Simulation summary

* gaseous ZrF3(NMe2), name: (dimethylamido)trifluorozirconium: G0W0@ωB97X-D3(BJ)//ωB97X-D3(BJ) (remark: not checked against measurements) ionization energy of occupied level 13, counted from the highest, degenerate levels grouped 23.6 eV, ionization energy of occupied level 14, counted from the highest, degenerate levels grouped 27.9 eV, ionization energy of occupied level 15, counted from the highest, degenerate levels grouped 34.4 eV, ionization energy of occupied level 16, counted from the highest, degenerate levels grouped 35.4 eV, ionization energy of occupied level 17, counted from the highest, degenerate levels grouped 38.6 eV, ionization energy of occupied level 18, counted from the highest, degenerate levels grouped 39.5 eV
* O–O-preserving pathway for Hf–N cleavage by H₂O₂(aq) in a HfF₃-NHHf(OH)₃ cluster representing the oxidized surface of hafnium nitride, 1 M etchant, 3 more waters treated explicitly, bond from the metal to the incoming group forms first: r2SCAN-D4/SMD//B3LYP-D4 (remark: this method missed its lab check; includes the metal's uptake of water; the metal may hold too few waters; forms with a further bridge, which can be much lower, were left out) product-complex free energy at 25 °C, referenced to the free reactants -262.9 kJ mol⁻¹
* amorphous 1:1:2 indium-gallium-zinc oxide, O atom (neighbours Ga at 1.85 Å (which has 4 O), Zn at 1.90 Å (4 O), Ga at 1.94 Å (3 O); 3.09 Å from the defect) at an O vacancy holding one H (charge -1; as H on metal; the missing O was bonded to 1 Ga and 2 Zn; nearest metals Zn at 1.6 Å, Ga at 1.7 Å, Zn at 2.1 Å, Zn at 3.2 Å and Ga at 3.3 Å): r2SCAN (remark: such values missed their lab check; a learned potential made the glass; it may ionize in a larger cell; metals trap two of the electrons, and in HSE06 such forms are almost never as stable as charge +1) ¹⁷O QCC (C_Q) 5.25 MHz, electric-field-gradient (EFG) asymmetry η 0.49
* Re-substituted 2H-MoTe₂ (P63/mmc, 12.5% of the Mo sublattice, 1.6×10²¹ dopants/cm³), bulk layered, fixed cell of the undoped crystal (r2SCAN+rVV10), periodic neutral dopants, C2v site, SOC excluded: LAK on r2SCAN+rVV10 geometries (remark: not checked against measurements; another form is close in energy, and other methods may prefer it; other states lie between the host-like edges) calculated change in E_g with doping (host-like valence edge to host-like conduction edge) -0.020 eV
* reaction CuI* + H* → Cu* + HI* on Al/Cu-terminated θ-CuAl2(101): harmonic transition-state theory on rev-vdW-DF2 (remark: this method missed its lab check on barriers; only an estimate, as no saddle converged) log10 of the forward rate coefficient in s⁻¹ per surface site at 200 °C, for unit coverages of the reactants -4.6, log10 of the forward rate coefficient in s⁻¹ per surface site at 300 °C, for unit coverages of the reactants -1.6, log10 of the forward rate coefficient in s⁻¹ per surface site at 400 °C, for unit coverages of the reactants 0.6, log10 of the site-normalized backward rate constant in s⁻¹ at unit coverages, 300 °C 11.4
* non-crystalline InGaZnO₄, In atom (with a share of the trapped electrons; neighbours O at 2.13, 2.20, 2.24, 2.25 and 2.36 Å; nearest metal Ga at 2.97 Å; 2.1 Å from the defect) at an O vacancy with one H 2.4 Å away (charge -1; as H on metal; the missing O was bonded to 3 In and 1 Ga; the metals nearest to the vacant site are Ga at 1.4 Å, In at 1.9 Å, In at 2.1 Å, In at 2.5 Å and Ga at 3.4 Å): r2SCAN ΔSCF (remark: not checked against measurements; a learned potential made the glass; it may ionize in a larger cell; metals trap two of the electrons, and in HSE06 such forms are almost never as stable as charge +1; without the cell's charged background, about 0.2 eV higher per unit of positive charge) In 3d XPS binding energy shift vs. the mean over In atoms in the defect-free film -0.49 eV
* beta-Si3N4 (P63/m), Si on N's site next to Ti on Si's site, in its lowest form at each charge: DD-r2SCAN (remark: the spin is unsure; the supercell may bias an open shell's anisotropy; not checked against measurements) change in formation energy per unit tensile biaxial strain in the (001) plane for charge state +2 with the Fermi level at the valence band maximum -185 meV/%, strain derivative of the defect formation energy for uniaxial stress along [100] (tensile strain positive), charge state +2, E_F at the VBM, minimum over defect orientations -113 meV/%, strain coefficient of the formation energy (tension positive) for uniaxial loading along [100] with free lateral relaxation, most positive over orientations, charge +2, Fermi level at E_V 63 meV/%
* clean InAs(111)B-2×2, reaction HCl(g) → Cl* + H* (dissociative adsorption) at two atoms of one trimer (bare As and bare As), 1.92 nm² cell: rev-vdW-DF2//r2SCAN+rVV10 (remark: not checked against measurements) E_ads of the unreacted molecule (negative = bound) -0.27 eV, overall reaction energy, from the separated reactants to the product 0.86 eV, reaction energy at the most stable site found, from separated reactants to product 0.86 eV
* AlSc (Pm3̄m), yttrium diffusion via vacancies, substitutional on the Sc site, paired with a Sc vacancy, chemical potentials limited by the elemental phases or spontaneous vacancy formation, competing compounds neglected: RPBE on r2SCAN geometries (remark: the same calculation in r2SCAN missed its lab check; the whole cell distorts, so it may depend on the cell's size; an upper bound; diffusion in real samples may be far faster) activation energy of diffusion with equilibrium vacancies, Sc-rich 2.37 eV, activation energy of diffusion with equilibrium vacancies, Al-rich 1.50 eV
* elementary step Pt(CH₂CHCH₂)₂* + O* → Pt(CH₂CHCH₂)(CH₂CCH₂)* + OH* on Pt(111): rev-vdW-DF2 (remark: this method missed its lab check) E_act vs. separately adsorbed reactants 1.27 eV
* Ge-O bond breaking in the cluster Ge(GeH₃)(OH)₂-OGeH₃, modelling the native oxide of germanium, by HF₂⁻ in aqueous solution, associative attack at 1 molar etchant, with 3 more water molecules included explicitly: PBE0-D3(BJ)/SMD//B3LYP-D4 (remark: this method missed its lab check) Δ‡G at 25 °C (greatest increase from the reactants or any preceding local minimum) 49.3 kJ mol⁻¹, base-10 logarithm of the per-bond Eyring rate in s⁻¹ at 25 °C and an etchant concentration of 1 mol L⁻¹ 4.2
* gas-phase abstraction ScCp2Cl + SiH3 → ScCp2 + SiH3Cl: PBE0-D3(BJ)//ωB97X-D3(BJ) (remark: the same calculation in ωB97M-V missed its lab check on activation energies; the saddle lies below the separated products) Δ‡H at 298 K (doublet PES, referenced to separated reactants) -33.7 kJ mol⁻¹
* the reaction Ru(C2H5)Cp(CO)2* → Ru(CH3CH)Cp(CO)2* + H* on Ru(10-15) precovered with 11.8 H per nm², 1.69 nm² cell: r2SCAN+rVV10//rev-vdW-DF2 (remark: the same calculation in rev-vdW-DF2 missed its lab check on clean surfaces' barriers; it binds differently on the clean surface; the top lies below the separated reactants or products) change in apparent activation energy relative to the clean surface, both measured from the gas phase 0.67 eV
* monoclinic HfO₂(1̄11) hydroxylated to 2.3 bridged and 2.3 terminal OH groups/nm², Si atom (bonded to 2 H and 2 N, and to O of the surface) of intact adsorbed SiH2(NMe2)2, at a coverage of 0.76/nm²: r2SCAN+rVV10 (remark: a bond of the surface opens) shortest Si-H bond distance 1.57 angstrom, longest Si-H bond distance 1.62 angstrom, shortest Si-N bond distance 1.71 angstrom, longest Si-N bond distance 1.82 angstrom, Si–O bond length to the surface 1.72 angstrom, z − z(top heavy atom of the adsorbate-free surface) 0.3 angstrom
* gas-phase reaction Cu(hfac)(NCMe) → Cu(hfac) + MeCN, NCMe: acetonitrile, hfac: hexafluoroacetylacetonato: a collision-limit estimate on r2SCAN-D4//PBE0-D3(BJ) (remark: not checked against measurements) log10 of an upper bound on the high-pressure rate constant in s⁻¹ at 200 °C -1.1, log10 of an upper bound on the high-pressure rate constant in s⁻¹ at 300 °C 2.1, log10 of an upper bound on the high-pressure rate constant in s⁻¹ at 400 °C 4.3
* aqueous [TaO(C2O4)(OH)3]²⁻, octahedral, singlet, ligand bound by 2 carboxyl O; ligand, in any protonation state: oxalate: ωB97M-V/SMD//B3LYP-D4 with 12 explicit outer waters intrinsic atomic orbital charge summed over the explicit outer waters -0.43 e